First-principles data

Mo1 O8 Pb2 S1 (#82) by r²SCAN+rVV10 => net magnetization 0.00 μ_B/atom
Bi12 Cd1 O20 (#197) by r²SCAN => net magnetization 0.03 μ_B/atom
Al1 Fe2 Ir4 Mg1 (#123) by r²SCAN => net magnetization 1.13 μ_B/atom
Rh1 Ru3 Si4 (#229) by r²SCAN => net magnetization 0.00 μ_B/atom
Ce1 Ge7 O16 (#5) by HSE => net magnetization 0.00 μ_B/atom
Cu2HgSiTeS3 (Cm) by HSE => net magnetization 0.00 μ_B/atom
B2 Be1 O4 (#82) by r²SCANh => net magnetization 0.00 μ_B/atom
K2 Mg1 S4 Ti1 (#70) by r²SCAN+rVV10 => net magnetization 0.00 μ_B/atom
Y7Cu16AuO32 (P1) by HSE (remark: the magnetic order is undecided) => net magnetization 0.07 μ_B/atom
Mo1 N32 P1 Si14 (#1) by r²SCAN => net magnetization 0.00 μ_B/atom
Mn3 Pd2 (#63) by r²SCAN+rVV10 => net magnetization 0.00 μ_B/atom
La1 Se6 Ta3 (#193) by r²SCAN+rVV10 => net magnetization 0.00 μ_B/atom
Ac3 O7 Ta1 (#63) by r²SCAN+rVV10 => net magnetization 0.00 μ_B/atom
Co1 Tc3 (#194) by OFR2 => net magnetization 0.00 μ_B/atom
B1 F5 Ni1 (#15) by r²SCAN+U => net magnetization 0.00 μ_B/atom
IrGe (Pnma) by GGA-PBEsol => net magnetization 0.00 μ_B/atom
Ir3Sb2Te6 (R-3) by r²SCAN => net magnetization 0.00 μ_B/atom
Na1 O15 V6 (#2) by r²SCAN (remark: the magnetic order is undecided) => net magnetization 0.05 μ_B/atom
Hf1 Lu2 S6 Sr1 (#12) by r²SCAN+rVV10 => net magnetization 0.00 μ_B/atom
CsMgBi (Cmcm) by r²SCAN => net magnetization 0.00 μ_B/atom
CuMn2AlO6 (P-1) by r²SCAN+U (remark: the magnetic order is undecided) => net magnetization 0.00 μ_B/atom
Ge4 Hf1 Ta2 Y2 (#4) by r²SCAN => net magnetization 0.00 μ_B/atom
double perovskite Ca3WO6 by r²SCAN => net magnetization 0.00 μ_B/atom
In2 Nb1 O6 Ta1 (#44) by r²SCAN => net magnetization 0.00 μ_B/atom
In3Ga2As5 (R3m) by r²SCAN+rVV10 => net magnetization 0.00 μ_B/atom
shandite-type Ni3In2S2 by r²SCAN => net magnetization 0.00 μ_B/atom
Hf3 Si3 Ti2 (#193) by r²SCAN (remark: the magnetic order is undecided) => net magnetization 0.00 μ_B/atom
Ca2 S1 Se1 (#160) by r²SCAN+rVV10 => net magnetization 0.00 μ_B/atom
As5 O12 Y3 (#217) by HSE => net magnetization 0.00 μ_B/atom
Cu2 S2 Se1 Si1 (#36) by HSE06+D3 => net magnetization 0.00 μ_B/atom
TlNbSe2 (P-6m2) by r²SCAN+rVV10 => net magnetization 0.00 μ_B/atom
N2 Pr1 (#15) by r²SCAN (remark: 4f moments left out) => net magnetization 0.00 μ_B/atom